Calculated properties

PET-OMat-S+D3(BJ) (machine-learned potential) gives Bi2O2Se (I4/mmm, tetragonal) a lowest optical phonon at the zone centre (negative if imaginary) of 60.57 cm⁻¹.